First-principles data

r²SCAN predicts that ordered CdS₀.₂Te₀.₈ [#12] has a density of states within about 0.2 eV of the Fermi level of 0.234 states/eV per atom. HSE06 predicts that NbV8Mo [C2/m] (remark: doubtful: it includes the strain energy of another functional's geometry) has a formation energy of -0.01 eV/atom. r2SCAN+D3(BJ) gives Bi₃Se₄ [#166] (biaxial ε∥ = -2%, (0001) plane) a strain normal to the (0001) plane of 3.095 %. r2SCAN+D3(BJ) gives strontium hexafluoroaurate [#115] a mean electron effective mass of 1.45 m_e.